Calculated properties

Compound & Symmetry & System & Functional & Remark & Result \\
\hline
O2 as a molecular interstitial in an amorphous oxide with cation composition In:Ga = 1:5 & - & at a void-edge site hosting molecular O2 (S = 1) at q = 0, neither O coordinated to a metal, EF = EC, O2 gas reference & HSE06 hybrid DFT & a learned potential made the glass; not checked against measurements, and a related check on crystals missed; without dispersion; one site in one model & energy required to form the defect in charge state 0 1.23 eV; energy required to form the defect in charge state -1 -0.16 eV; energy required to form the defect in charge state -2 -0.83 eV \\
freestanding (100)-oriented Hf0.5Zr0.5O2 thin film 6 cation layers thick, cut from the ferroelectric orthorhombic Pca2_1 phase & - & polar axis c, Hf and Zr in alternate planes, 1×2 cell, bare, doped with 1 Ce for Hf per 51 Å² cell, dopants in the outermost cation layer at the face with the lower vacuum level before doping & r2SCAN+rVV10 & this method missed its lab check; the doped film is only metastable; includes a lasting rearrangement of the host & ΔE_seg(Ce) relative to the middle of the film, < 0 if favorable -0.889 eV per Ce \\
amorphous gallium zinc oxide with an atomic Ga:Zn ratio of 1:5 & - & O atom (bonded to 1 Ga and 3 Zn; 2.86 Å from the defect) at interstitial H (charge -1; as H on metal; nearest metals Zn at 1.8 Å, Zn at 1.8 Å, Zn at 2.6 Å, Zn at 2.8 Å and Zn at 2.8 Å) & r2SCAN meta-GGA & such values missed their lab check; a learned potential made the glass; usually not the lowest form at this charge & C_Q(¹⁷O) -2.41 MHz; electric-field-gradient (EFG) asymmetry η 0.21 \\
tungsten monocarbide & P-6m2 & mode I cleavage on (01-12), crystallizing in a WC-type lattice & r2SCAN meta-GGA & this method missed its lab check; r2SCAN probably overstates the clean faces' magnetism; leaves out plastic flow and lattice trapping & ideally brittle (Griffith) mode I toughness, minimised over crack front orientation 2.54 MPa m^0.5; Griffith K_Ic for the toughest crack-front direction 2.59 MPa m^0.5 \\
*MoOI3 → *MoOI2 + *I on Mo5Si3(110) (Si-terminated) & - & - & r2SCAN+rVV10//rev-vdW-DF2 & the same calculation in rev-vdW-DF2 missed its lab check; the barrier may be too low, as DFT didn't follow the whole path & forward barrier Ea,fwd, referenced to the adsorbed reactant 0.28 eV \\
o-hafnium(IV) oxide & Pca2_1 & complex of an Al atom occupying a Hf lattice site and a Si atom occupying a Hf lattice site, charge 0, spin 1/2, about C1 symmetry, nucleus: O with 1 Si at 1.66 Å and 2 Hf at 2.19 to 2.34 Å, 2.57 Å from the atom with the most spin & HSE06 hybrid DFT & a lower, rearranged state exists; the electron may be partly the host's own & oxygen-17 hyperfine interaction tensor eigenvalue closest to zero -5.03 MHz; intermediate-magnitude principal value of the ¹⁷O hyperfine tensor -5.32 MHz; ¹⁷O principal hyperfine coupling constant (largest in magnitude) -36.6 MHz; A_iso^core(¹⁷O) 8.47 MHz \\
a-HfO2 on a-InGa3Zn2O8 & - & O atom (bonded to 1 N at 1.49 Å, 1 Ga at 1.91 Å and 1 Zn at 2.19 Å; bonded to the added N; 6.0 Å into the amorphous InGa3Zn2O8 from the other interface) at an O vacancy with added N (charge +1; 6.7 Å into the amorphous InGa3Zn2O8 from the interface) in a stack & HSE06 ΔSCF & atoms' shifts narrowly missed their lab check; one small model of the interface; includes a wider rearrangement of the stack & oxygen 1s binding energy minus its average over the interior of the amorphous InGa3Zn2O8 lacking the defect 2.08 eV \\
amorphous gallium zinc oxide with an atomic Ga:Zn ratio of 5:1 & - & 12 Zn atoms, non-defective cell, melt-quench realization 4 & LAK on r2SCAN geometries & such values missed their lab check; a learned potential made the glass & overall mean magnitude of the ⁶⁷Zn NMR quadrupolar coupling C_Q 24.0 MHz; site-averaged magnitude of the ⁶⁷Zn NMR quadrupolar coupling C_Q (8 sites with 4 O in the first coordination shell) 25.0 MHz; site-averaged magnitude of the ⁶⁷Zn NMR quadrupolar coupling C_Q (3 sites with 5 O in the first coordination shell) 12.6 MHz \\
clean aluminum (111) surface & - & ordered monolayer of the thiol C4H10S (R-SH → RS* + ½ H2, R = butyl), grafting density 4.15 molecules/nm², 2 per simulation cell & rev-vdW-DF2 & this kind of calculation missed its lab check & d_SAM (top uncoated-surface atom to top adsorbate atom, excl. H) 6.1 Å \\
amorphous indium zinc oxide with an atomic In:Zn ratio of 1:2 & - & Zn atom (neighbours O at 1.90, 1.91 and 1.94 Å; nearest metal In at 2.97 Å; 1.89 Å from the defect) at an O vacancy with one H 2.0 Å away (charge 0; as H on metal; the missing O was bonded to 2 In and 2 Zn; the metals nearest to the vacant site are Zn at 1.9 Å, In at 2.0 Å, In at 2.2 Å, Zn at 3.0 Å and Zn at 3.3 Å) & HSE06 on r2SCAN geometries & not checked against measurements; a learned potential made the glass; it may ionize in a larger cell; the isotropic part lacks core polarization; this form is never the stable one in HSE06 & a_iso(⁶⁷Zn) 67.7 MHz; smallest-magnitude principal component of the zinc-67 hyperfine interaction 61.0 MHz; ⁶⁷Zn hyperfine tensor eigenvalue of second-largest magnitude 62.7 MHz; ⁶⁷Zn hyperfine principal value (largest in magnitude) 79.5 MHz \\
AlAs (F-43m) with Mg replacing 3.12% of the Al atoms (6.8×10²⁰ cm⁻³) & - & regularly spaced neutral dopants, constrained to the pristine r2SCAN cell, no SO coupling & r2SCAN meta-GGA & not checked against measurements & doping-induced valence band edge shift (aligned at the host cores) 0.074 eV; VBM spectral weight 94 %; Mg share of the VB edge 0.8 %; doping-induced conduction band edge shift (aligned at the host cores) 0.050 eV; Bloch character retained by the conduction band edge 99 %; Mg share of the CB edge 0.5 % \\
the reaction Mo(CH2CHCHCH2)3* → Mo(CH2CHCHCH2)2(CH2CHCCH2)* + H* on Mo(110) precovered with 11.4 O per nm² & - & 1.75 nm² cell & harmonic transition-state theory on RPBE//rev-vdW-DF2 & the layer has a lower arrangement that the search missed; the barrier may be far too high, as the path may not begin at the reactant's lowest pose; the layer rearranges into a higher form than its reference, and a lower one may exist; any barrier to entering the layer is left out; may be too fast, as any rise to the separated fragments isn't counted & common logarithm of the reaction probability per surface collision from the gas phase at 300 °C, layer blocking not included -15.7 \\
the reaction ScCp2Cl* → ScCp2* + Cl* on Al/Sc-terminated Al3Sc(111) precovered with 2.5 (Cp) per nm² & - & 2.03 nm² cell & r2SCAN+rVV10//rev-vdW-DF2 & the same calculation in rev-vdW-DF2 missed its lab check on clean surfaces' barriers; the surface itself rearranges; any barrier to entering the layer is left out & transition-state level on the energy profile, with the gas-phase reactant as zero -0.15 eV \\
bare Ru(0001) surface & - & C atom (bonded to H and 2 C, and to Ru of the surface; one of 2 alike) of intact adsorbed HfCp2Me2, surface coverage 0.99 nm⁻² & r2SCAN ΔSCF on r2SCAN+rVV10 geometries & its lab check passed, but had no case like this; partly dissociated, with a bond stretched by over 18% & BE(C 1s) relative to the Fermi edge with single-line experimental calibration 284.10 eV \\
beta-Si3N4 & P63/m & Os on Si's site, charge +1, spin 1/2, about Cs symmetry, nucleus: N with 2 Si at 1.73 to 1.75 Å and 1 Os at 1.88 Å, 1.88 Å from the atom with the most spin, mean of 2 alike & HSE06 hybrid DFT & - & ¹⁴N A-tensor eigenvalue of smallest magnitude -4.20 MHz; intermediate-magnitude principal value of the ¹⁴N hyperfine tensor -4.51 MHz; ¹⁴N hyperfine A-tensor eigenvalue with the largest absolute value 21.9 MHz; core-polarization contribution to the ¹⁴N isotropic hyperfine coupling constant -8.09 MHz \\
La/V co-substituted Pca2₁ ZrO2 (La on 3.12% of cation sites, V on 3.12% of cation sites) & - & 0 GPa, one Zr30LaVO64 quasirandom supercell, spatially uniform +P to −P switching, cross-plane oxygen motion through Pbcm & DFT-LDA & not checked against measurements & ferroelectric switching barrier 115.9 meV per formula unit; relative energy of the reversed state (initial state = 0, dopants not redistributed) -2.4 meV per formula unit; Psp (half the switching charge along c) 70.2 μC cm⁻² \\
amorphous indium gallium oxide with an atomic In:Ga ratio of 1:2 & - & O atom (bonded to 1 In and 2 Ga; 3.85 Å from the defect) at an O vacancy (charge +2; the missing O was bonded to 1 In and 2 Ga; nearest metals Ga at 2.1 Å, Ga at 2.2 Å, In at 2.9 Å, In at 3.3 Å and Ga at 3.4 Å) & HSE06 on r2SCAN geometries & such values missed their lab check; a learned potential made the glass & C_Q(¹⁷O) 5.83 MHz \\
HCl-induced splitting of Al(NH2)2(NH3)-NHAl(NH2)2(NH3) (AlN model cluster) at its Al–N bond under aqueous conditions & - & direct reaction with 1 M pre-associated etchant without forming an adduct, 3 extra explicit solvent waters & PBE0-D3(BJ)/SMD//B3LYP-D4 & this method missed its lab check; the metal has fewer neighbors than in many solids, so may react far more easily than its film; the metal may hold too few waters; ωB97M-V's barriers on metals are below measured ones; forms with a further bridge, which can be much lower, were left out & overall free-energy barrier ΔG‡ (25 °C, largest climb from the reactants or any earlier minimum) 107.2 kJ/mol; base-10 logarithm of the per-bond Eyring rate in s⁻¹ at 25 °C and a pre-associated etchant concentration of 1 mol L⁻¹ -6.0 \\
Si–C bond scission in Si(CH3)(OH)2-CH3, a molecular model of low-k organosilicate glass, via acidic hydrolysis with H3O⁺ in water & - & 1 M etchant, +3 explicit H2O, dissociative route & LC-ωPBE-D3(BJ)/SMD//B3LYP-D4 & this method missed its lab check; the change with temperature is unreliable; probably too high, as the hydronium must stay beside the bond & log10(k_Eyring/s⁻¹) per bond at 80 °C with 1 mol/L etchant -13.2; log10(k_Eyring/s⁻¹) per bond at 160 °C with 1 mol/L etchant -10.2 \\
Si(111):CH3 (1 ML, atop every top Si) & - & one impact of a neutral 50 eV Ar atom, normal incidence, aimed 0.1 Å from the highest Si atom, on a line passing 0.96 Å from H 2.3 Å above the top and 0.99 Å from H 2.3 Å above the top, slab at 0 K, at the moment of greatest force on the projectile & r2SCAN molecular dynamics & one trajectory, not a mean & projectile force F_proj 28.6 eV/Å; distance from the impinging particle to its closest carbon neighbor 1.52 Å; vertical distance of the projectile below the host's top atom (negative above it) -3.26 Å; kinetic energy (KE) of the impinging particle 32.10 eV \\
antipolar o-ZrO2 (Pbca) doped with 3.12 cat.% Al and with Cl on 1.56% of the anion sites & - & fully relaxed Zr31AlO63Cl supercell, one special quasi-random structure & DFT-LDA & not checked against measurements & energy above the polar orthorhombic phase (Pca2_1) -3.0 meV per formula unit \\
an O vacancy with added 2 F near the interface of amorphous La2O3 on amorphous SiO2 & - & 1.8 Å into the amorphous La2O3 from interface 1 & HSE06 hybrid DFT & one site in one model; the defect moves or rebonds away from this site; a lower structure may be missing; includes a wider rearrangement of the stack; not checked against measurements & binding energy (positive if bound) relative to 2 separate atoms of interstitial F 5.2 Å into the amorphous La2O3, Fermi level at the VBM of amorphous La2O3 3.43 eV; energy gained by binding 2 separate interstitial F atoms from 5.2 Å into a-La2O3 (positive if bound), EF at the middle of the a-La2O3 band gap 0.10 eV \\
the reactant complex of the gas-phase ligand exchange AlH(CH3)2 + SiCl(CH3)3 → AlH(CH3)Cl + Si(CH3)4 & - & singlet & PW6B95-D3(BJ)//ωB97X-D3(BJ) & not checked against measurements & enthalpy change from the free reactants at 298 K -43.4 kJ/mol \\
alpha-gallium mononitride & - & complex of a Ca atom occupying a Ga lattice site and a Li atom occupying a Ga lattice site, charge -2, spin 1/2, about Cs symmetry, nucleus: N with 3 Ga at 1.88 to 1.89 Å and 1 Li at 2.00 Å, 3.11 Å from the atom with the most spin, mean of 2 alike & DD-PBE0 on HSE06 geometries & - & ¹⁴N isotropic hyperfine coupling constant 2.56 MHz; nitrogen-14 anisotropic hyperfine parameter (A∥ − a)/2 1.38 MHz; ¹⁴N nuclear quadrupole coupling constant -2.12 MHz; N↑ − N↓ in the atom's Voronoi cell 0.024 electrons \\
tantalum heminitride & P-31m & Sc atom occupying a Ta lattice site & r2SCAN meta-GGA & - & q_Bader(Sc) 1.50 e; atomic magnetic moment of scandium 0 μB; Ω_rel 1.4 Å3; minimum Sc-N distance 2.19 Å \\
gaseous Htfac & - & name: trifluoroacetylacetone (enol) & binary-encounter-Bethe (BEB) theory on G0W0 levels//ωB97X-D3(BJ) & not checked against measurements & total electron impact ionisation cross-section at 12 eV 0.294 Å²; total electron impact ionisation cross-section at 15 eV 0.971 Å²; total electron impact ionisation cross-section at 20 eV 3.56 Å²; total electron impact ionisation cross-section at 30 eV 8.71 Å²; total electron impact ionisation cross-section at 50 eV 14.1 Å²; total electron impact ionisation cross-section at 70 eV 16.0 Å² \\
gaseous Mg(EtCp)(OH) & - & name: (ethylcyclopentadienyl)(hydroxo)magnesium & binary-encounter-Bethe (BEB) theory on Hartree-Fock orbitals with an ωB97M-V threshold & not checked against measurements & total electron impact ionisation cross-section at 10 eV 0.530 Å²; total electron impact ionisation cross-section at 12 eV 1.36 Å²; total electron impact ionisation cross-section at 15 eV 3.11 Å²; total electron impact ionisation cross-section at 20 eV 7.20 Å²; total electron impact ionisation cross-section at 30 eV 13.4 Å²; total electron impact ionisation cross-section at 50 eV 18.6 Å² \\
gaseous AlH3(NHMe2) & - & name: (dimethylamine)trihydridoaluminium & binary-encounter-Bethe (BEB) theory on G0W0 levels//ωB97X-D3(BJ) & not checked against measurements & total electron impact ionisation cross-section at 100 eV 12.3 Å²; total electron impact ionisation cross-section at 200 eV 9.44 Å²; total electron impact ionisation cross-section at 500 eV 5.40 Å²; total electron impact ionisation cross-section at 1000 eV 3.24 Å² \\
BF3 adsorbate on Pt(111) & - & - & r2SCAN+rVV10//rev-vdW-DF2 & the same calculation in rev-vdW-DF2 missed its lab check on binding energies & free energy of adsorption with harmonic vibrational contributions at 200 °C and 10 Pa 0.71 eV; free energy of adsorption with harmonic vibrational contributions at 300 °C and 10 Pa 0.91 eV; free energy of adsorption with harmonic vibrational contributions at 400 °C and 10 Pa 1.11 eV \\
HfN & Fm-3m & randomly placed Ru atoms on Hf sites, 2.9 per 100 lattice sites, or 6% of the Hf sites & DFT (PBEsol) & many defects may have changed form on relaxing & typical nearest-neighbour Ru–Ru separation 4.70 Å; typical distance d(Ru–Hf) to the closest Hf atom 2.65 Å; typical distance d(Ru–N) to the closest N atom 2.05 Å; typical nearest-neighbour Hf–Hf separation 3.12 Å; typical distance d(Hf–N) to the closest N atom 2.21 Å; typical nearest-neighbour N–N separation 3.07 Å \\
IrSi & Pnma & Re migration by the vacancy mechanism, on Ir's site, paired with a vacancy of Ir, axes b < a < c & RPBE on r2SCAN geometries & the same calculation in r2SCAN missed its lab check & extrinsic diffusion activation energy (fixed vacancy concentration) 2.62 eV \\
amorphous indium zinc oxide with an atomic In:Zn ratio of 2:1 & - & O atom (bonded to 1 In and 3 Zn; 3.63 Å from the defect) at an O vacancy (charge +2; the missing O was bonded to 2 In and 1 Zn; nearest metals Zn at 1.5 Å, In at 2.1 Å, Zn at 2.7 Å, In at 2.9 Å and Zn at 3.1 Å) & r2SCAN meta-GGA & not checked against measurements; a learned potential made the glass; without the cell's charged background, about 0.2 eV higher per unit of positive charge; with the core hole its sign may differ & initial-state oxygen 1s core-electron binding energy minus its mean value in the film without defects -0.13 eV; O 1s BE shift (initial state only, same atom, defective minus pristine) -0.15 eV \\